First-principles data

bare C54-TiSi2(001), surface Ti atom (bonded to 8 Si, and to Cl of the adsorbate; 0.1 Å above the adsorbate-free surface's top heavy atom; one of 2 alike) beside intact adsorbed MoOCl4, coverage 0.64 per nm²
functional: r2SCAN+rVV10
remark: the thin slab distorts; the surface is metastable, as it has a lower form; partly dissociated, with a bond stretched by over 18%; at best metastable, as a reacted form is lower
shortest Ti–Si bond length: 2.61 Å
length of the longest titanium–silicon bond: 2.85 Å
surface–adsorbate Ti–Cl bond length: 2.56 Å